When PrNiGa2 (space group Cmmm) is calculated with r2SCAN, the unscreened plasma frequency is 4.4 eV, the v_F,rms is 0.49 ×10⁶ m/s, the ħω_ln is 12 meV, the root-mean-square phonon energy ħω_2 weighted by electron–phonon coupling is 14 meV, the Eliashberg function moment 2∫ω α²F(ω) dω is 130 meV² and the phonon energy at 50% of the integrated e-ph coupling strength λ is 12 meV.
When orthorhombic CaIrSn₂ (space group Cmcm) is calculated with r2SCAN, the Drude plasma frequency in the a direction is 4.7 eV, the plasma energy ħω_p in the b direction is 3.3 eV and the plasma frequency ω_p along c is 4.0 eV.
When orthorhombic Sc₂SiS (space group Cmcm) is calculated with r2SCAN, the unscreened plasma frequency is 3.0 eV, the v_F,rms is 0.38 ×10⁶ m/s, the ħω_ln is 24 meV, the root-mean-square phonon energy ħω_2 weighted by electron–phonon coupling is 27 meV, the Eliashberg function moment 2∫ω α²F(ω) dω is 220 meV² and the phonon energy at 50% of the integrated e-ph coupling strength λ is 23 meV.
When Ni3In2Sn (space group P6/mmm) is calculated with PBEsol+SOC, the unscreened plasma frequency is 4.9 eV, the v_F,rms is 0.47 ×10⁶ m/s, the ħω_ln is 15 meV, the root-mean-square phonon energy ħω_2 weighted by electron–phonon coupling is 18 meV, the Eliashberg function moment 2∫ω α²F(ω) dω is 67 meV² and the phonon energy at 50% of the integrated e-ph coupling strength λ is 17 meV.
We ran r2SCAN on tetragonal CaCoIrSi₂ (space group I4̄m2) and found that its Drude plasma frequency in the a direction is 3.9 eV and its plasma frequency ω_p along c is 5.0 eV.
When SrAuIn2Ge (space group I4mm) is calculated with PBEsol+SOC, the unscreened plasma frequency is 4.4 eV, the v_F,rms is 0.86 ×10⁶ m/s, the N(E_F) for both spins is 0.24 per eV per atom, the dimensionless electron–phonon coupling (EPC) strength λ is 0.33, the electron–phonon transport coupling constant λ_tr is 0.31 and the phonon energy at 50% of the integrated transport EPC strength λ_tr is 8.6 meV.
When MgAg4Al (space group Amm2) is calculated with r2SCAN, the unscreened plasma frequency is 7.9 eV, the v_F,rms is 1.21 ×10⁶ m/s, the ħω_ln is 13 meV, the root-mean-square phonon energy ħω_2 weighted by electron–phonon coupling is 17 meV, the Eliashberg function moment 2∫ω α²F(ω) dω is 98 meV² and the phonon energy at 50% of the integrated e-ph coupling strength λ is 12 meV.
When rhombohedral Sc₂GaN (space group R3̄m) is calculated with r2SCAN, the unscreened plasma frequency is 4.6 eV, the v_F,rms is 0.50 ×10⁶ m/s, the N(E_F) for both spins is 0.49 per eV per atom, the dimensionless electron–phonon coupling (EPC) strength λ is 0.51, the electron–phonon transport coupling constant λ_tr is 0.66 and the phonon energy at 50% of the integrated transport EPC strength λ_tr is 9.9 meV.
When shandite-type Ni₃In₂S₂ is calculated with r2SCAN, the unscreened plasma frequency is 3.2 eV, the v_F,rms is 0.40 ×10⁶ m/s, the ħω_ln is 17 meV, the root-mean-square phonon energy ħω_2 weighted by electron–phonon coupling is 24 meV, the Eliashberg function moment 2∫ω α²F(ω) dω is 150 meV² and the phonon energy at 50% of the integrated e-ph coupling strength λ is 16 meV.
When tetragonal Ti₂Ag (space group I4/mmm) is calculated with r2SCAN, the Drude plasma frequency in the a direction is 3.7 eV and the plasma frequency ω_p along c is 4.5 eV.
When KHg2-type SrAl₂ is calculated with r2SCAN, the unscreened plasma frequency is 2.4 eV, the v_F,rms is 0.59 ×10⁶ m/s, the N(E_F) for both spins is 0.16 per eV per atom, the dimensionless electron–phonon coupling (EPC) strength λ is 0.14, the electron–phonon transport coupling constant λ_tr is 0.14 and the phonon energy at 50% of the integrated transport EPC strength λ_tr is 22 meV.
We ran r2SCAN on tetragonal SrAg₂Ge₂ (space group I4/mmm) and found that its Drude plasma frequency in the a direction is 4.8 eV and its plasma frequency ω_p along c is 6.2 eV.
We ran PBEsol+SOC on tetragonal Y₂AgAu₃Al₄ (space group P4̄m2) and found that its Drude plasma frequency in the a direction is 5.4 eV and its plasma frequency ω_p along c is 3.6 eV.
When Sn4As3 (space group R-3m) is calculated with PBEsol+SOC, the unscreened plasma frequency is 5.4 eV, the v_F,rms is 0.94 ×10⁶ m/s, the N(E_F) for both spins is 0.31 per eV per atom, the dimensionless electron–phonon coupling (EPC) strength λ is 0.46, the electron–phonon transport coupling constant λ_tr is 0.46 and the phonon energy at 50% of the integrated transport EPC strength λ_tr is 14 meV.
When orthorhombic TaW₃ (space group Immm) is calculated with PBEsol+SOC, the unscreened plasma frequency is 6.4 eV, the v_F,rms is 0.81 ×10⁶ m/s, the ħω_ln is 18 meV, the root-mean-square phonon energy ħω_2 weighted by electron–phonon coupling is 20 meV, the Eliashberg function moment 2∫ω α²F(ω) dω is 69 meV² and the phonon energy at 50% of the integrated e-ph coupling strength λ is 20 meV.
When tetragonal Y₄ZnS₃ (space group I4/mmm) is calculated with r2SCAN, the unscreened plasma frequency is 2.5 eV, the v_F,rms is 0.43 ×10⁶ m/s, the N(E_F) for both spins is 0.29 per eV per atom, the dimensionless electron–phonon coupling (EPC) strength λ is 0.18, the electron–phonon transport coupling constant λ_tr is 0.20 and the phonon energy at 50% of the integrated transport EPC strength λ_tr is 19 meV.